DFT results

We ran r2SCAN+rVV10 on a surface O atom (bonded to 3 Hf, and to Ta of the adsorbate; 1.2 Å below the adsorbate-free surface's top heavy atom) beside intact adsorbed TaF5 on hydroxylated (-111) surface of monoclinic HfO<sub>2</sub> with 2.3 terminal and 2.3 bridging OH groups per nm² (surface concentration Γ = 0.76 nm⁻²) (remark: partly dissociated, with a bond stretched by over 18%; a bond of the surface opens) and found that its d<sub>min</sub>(O–Hf) is 2.23 angstrom, its length of the longest oxygen–hafnium bond is 2.35 angstrom and its r(O_surf–Ta_ads) is 2.03 angstrom. When amorphous gallium zinc oxide (5:1 Ga:Zn) with one O replaced by N (at an O site with original Ga–O bond lengths of 1.84, 1.86 and 2.01 Å) is calculated with HSE06 hybrid DFT (remark: a learned potential made the glass; not checked against measurements, and a related check on crystals missed; one site in one model; may include the glass's own relaxation; includes a lasting rearrangement of the glass), the (1+/1-) defect level above the top of the valence band is 1.99 eV. We ran HSE06 hybrid DFT on a complex of nitrogen-site oxygen and nitrogen-site carbon in hexagonal BN (at the measured lattice, charge +1, spin 1/2, about Cs symmetry, nucleus: N with 3 B at 1.42 to 1.46 Å, 2.52 Å from the atom with the most spin) and found that its smallest-magnitude principal value of the ¹⁴N hyperfine tensor is -0.30 MHz, its intermediate-magnitude principal value of the ¹⁴N hyperfine tensor is -0.87 MHz, its largest-magnitude principal value of the ¹⁴N hyperfine tensor is 3.85 MHz and its core-polarization contribution to the ¹⁴N isotropic hyperfine coupling constant is -1.55 MHz. When the gas-phase dissociative ionization e⁻ + La(NMe2)2(OH) → La(NMe2)2 + OH⁺ + 2 e⁻ is calculated with PBE0-D3(BJ)//ωB97X-D3(BJ) (remark: not checked against measurements), the reaction threshold energy from thermochemistry at 0 K is 17.94 eV. When a Hf atom (bonded to 7 O at 2.04 to 2.36 Å; 3.1 Å from the defect's centre; 3.0 Å into the amorphous HfO2 from the interface) at an O vacancy with added 2 H (charge 0; at the interface) in a stack of HfO<sub>2</sub> on (001) silicon is calculated with r2SCAN ΔSCF on HSE06 geometries (remark: atoms' shifts narrowly missed their lab check; one small model of the interface; the frozen core made Hf's shifts 21% too large in test molecules), the Hf 4f XPS peak shift toward higher binding energy from the average position inside the amorphous HfO<sub>2</sub> before the defect is introduced is -0.12 eV. We ran r2SCAN with HSE06 band edges on aluminum-site zirconium in AlInP<sub>2</sub> (space group P-4m2) (Δμ<sub>i</sub> = 0 for all elements, relative to the elemental phases) (remark: not checked against measurements) and found that its formation energy for E<sub>F</sub> in the middle of the band gap is 0.44 eV and its most stable charge state with the Fermi level at midgap is 1 e. We ran r2SCAN+rVV10 on the band of the Si-P stretch of PH2 bonded to Si (mixed with the motion of the slab's own bonds; one mode per cell) at the reacting site after the step PH3(g) → PH2* + H* (at the two atoms of one dimer (bare Si and bare Si)) on clean Si<sub>0.75</sub>Ge<sub>0.25</sub>(001)-2×1 slab (2.4 nm² surface cell) (remark: not checked against measurements; the product may have lower forms) and found that its infrared band strength per cell for out-of-plane polarisation is 2.5 km/mol. We ran r2SCAN molecular dynamics on one impact of a neutral 15 eV Ar atom on initially bare Si(100), with buckled dimers (p(2×2)), after adding 13.5 F per nm² (incident along the normal, aimed at a point 0.1 Å from the highest atom, which is F, on a line that passes 0.10 Å from F 1.0 Å above the top and 1.01 Å from Si 0.2 Å below the top, slab at 0 K, depths below the host's highest atom, negative above it) (remark: the total energy wasn't well conserved; one trajectory, not a mean) and found that its potential energy change ΔV at 1.3 fs along the trajectory is -0.01 eV, its potential energy change ΔV at 8.9 fs along the trajectory is 0.14 eV, its potential energy change ΔV at 16.7 fs along the trajectory is 1.88 eV, its potential energy change ΔV at 23.9 fs along the trajectory is 5.89 eV, its potential energy change ΔV at 27.8 fs along the trajectory is 5.20 eV and its potential energy change ΔV at 55.4 fs along the trajectory is 4.64 eV. We ran transition-state theory on ωB97M-V//r2SCAN+rVV10 on the reaction N-SiH2Cl* + H → N-SiH2* + HCl (ligand's removal by a hydrogen atom; following N-H* + SiH2Cl2 → N-SiH2Cl* + HCl; the grafted Si is bonded to one NH of the surface) on β-Si3N4(0001) with 6.0 NH2 and 6.0 NH per nm² (1.50 nm² cell) (remark: not checked against measurements; a lower path may exist) and found that its decadic logarithm of the rate per available site in 1/s, from the gas phase over the barrier, at 1 Torr and 100 °C is -7.4, its decadic logarithm of the rate per available site in 1/s, from the gas phase over the barrier, at 1 Torr and 200 °C is -4.7, its decadic logarithm of the rate per available site in 1/s, from the gas phase over the barrier, at 1 Torr and 300 °C is -2.9 and its decadic logarithm of the rate per available site in 1/s, from the gas phase over the barrier, at 1 Torr and 400 °C is -1.7. We ran rev-vdW-DF2 on r2SCAN+rVV10 geometries on isolated Sr atom on free-standing monolayer 1H-MoS<sub>2</sub> containing a tilt grain boundary of misorientation angle 21.8° made of 5- and 7-membered rings with Mo-Mo homoelemental bonds (remark: not checked against measurements; assumes that the spin changes freely) and found that its trans-sheet penetration energy barrier measured from the as-landed position is 6.69 eV. When the gas-phase protolysis TiCl3F + HCl → TiCl4 + HF is calculated with transition-state theory with Eckart tunneling on PBE0-D3(BJ)//ωB97X-D3(BJ) (remark: the same calculation in ωB97M-V missed its lab check on rates), the log₁₀ of the rate coefficient in cm³ molecule⁻¹ s⁻¹ at 100 °C in the high-pressure limit is -20.5, the log₁₀ of the rate coefficient in cm³ molecule⁻¹ s⁻¹ at 200 °C in the high-pressure limit is -19.0, the log₁₀ of the rate coefficient in cm³ molecule⁻¹ s⁻¹ at 300 °C in the high-pressure limit is -18.0 and the log₁₀ of the rate coefficient in cm³ molecule⁻¹ s⁻¹ at 400 °C in the high-pressure limit is -17.2. We ran PBEsol on HSE06 geometries on oxygen-site carbon in monoclinic Ga<sub>2</sub>O<sub>3</sub> (charge -1, spin 1/2, on the O site with 3 Ga at a mean 1.87 Å, about Cs symmetry, nucleus: Ga with 4 O at 1.84 to 1.85 Å, 3.36 Å from the atom with the most spin, mean of 2 alike) and found that its ∫(ρ↑ − ρ↓) dV over the atom's Voronoi cell is 0.001 electrons. We ran r2SCAN meta-GGA on an O atom (bonded to 4 Zn; 3.94 Å from the defect) at an O vacancy holding two H (charge +2; as one H on metal and a hydroxyl; the missing O was bonded to 2 In and 2 Zn; nearest metals Zn at 1.9 Å, In at 2.2 Å, In at 2.5 Å, Zn at 2.6 Å and Ga at 3.3 Å) in amorphous In-Ga-Zn oxide (In:Ga:Zn = 1:1:2) (remark: not checked against measurements; a learned potential made the glass; without the cell's charged background, about 0.2 eV higher per unit of positive charge; with the core hole its sign may differ) and found that its initial-state contribution to the O 1s binding energy shift from the average over O atoms in the defect-free film is 0.27 eV and its change in the atom's initial-state O 1s binding energy on introducing the defect is 0.00 eV. When dissociation of adsorbed Ru(cyclo[C(CHCH<sub>3</sub>)CHCHCHCHCH]) into Ru* and cyclo[C(CHCH<sub>3</sub>)CHCHCHCHCH]* on Ru(0001) is calculated with harmonic transition-state theory on rev-vdW-DF2 (remark: this method missed its lab check on barriers; an adsorbate's ring lies on the surface, and has nearly left its metal), the log10 of the forward rate coefficient in s⁻¹ at 200 °C is 8.7, the log10 of the forward rate coefficient in s⁻¹ at 300 °C is 9.3 and the log10 of the forward rate coefficient in s⁻¹ at 400 °C is 9.8. When a Ga atom (neighbours O at 1.80, 1.85 and 1.89 Å; H at 1.64 Å; nearest metal In at 3.36 Å; 1.64 Å from the defect) at interstitial H (charge -1; as H on metal; nearest metals Ga at 1.6 Å, In at 2.0 Å, In at 3.1 Å, In at 3.3 Å and In at 3.4 Å) in amorphous phase of In-Ga-Zn-O with 4:1:1 cation stoichiometry is calculated with LAK on r2SCAN geometries (remark: such values missed their lab check; a learned potential made the glass; usually not the lowest form at this charge; includes a lasting rearrangement of the glass; the sign means little, as η is near 1), the ⁷¹Ga QCC (C_Q) is 12.1 MHz and the η (EFG) is 0.96. When the band of the bend of OH bonded to Hf and Si (mixed with the Si-O stretch of O bonded to Hf and Si; one mode per cell) at the reacting site after the step O-HfCl2(OH)* + H2O → O-HfCl(OH)2* + HCl (earlier: HfCl4 binds at O-H and loses Cl as HCl, then H2O replaces the grafted group's Cl with OH, releasing HCl) on α-cristobalite SiO<sub>2</sub>(101) with a single-silanol density of 4.9 nm⁻² (1.6 nm² surface cell) is calculated with r2SCAN+rVV10 (remark: not checked against measurements; the product may have lower forms), the infrared band strength per cell for out-of-plane polarisation is 330 km/mol.